crystal & space group & lab value & functional & result \\
\hline
fluoborite (BF$_3$Mg$_3$O$_3$) & - & density 2.96 g/cm³ (nocerine) & r²SCAN & rigidity modulus 67.2 GPa; modulus of elasticity 169 GPa; Poisson coefficient 0.26; theoretical density 3.02 g/cm^3; hydrostatic bulk modulus 116 GPa; universal anisotropy index A^U 0.37 \\
LaCuGa2Al & I-4m2 & - & r²SCAN & bare plasma frequency ω$_{pl}$ 4.23 eV; root-mean-square Fermi velocity 6.89 ×10⁵ m/s; ρλ 20.4 ×10⁻¹⁶ Ω m²; lowest plasma frequency ω$_p$ 3.34 eV; maximum Drude plasma frequency 4.61 eV; best-axis ρλ 18.7 ×10⁻¹⁶ Ω m² \\
C15H11MnN12 & P-1 & - & r²SCAN+rVV10 & volume 10.5 A^3/atom \\
Rb2NiBr4Cl2 & I4/mmm & - & r²SCAN+U+rVV10 & nearest-neighbour bond length d(Ni–Cl) 2.27 Å; nearest-neighbour bond length d(Ni–Br) 2.45 Å; nearest-neighbour bond length d(Rb–Cl) 3.46 Å \\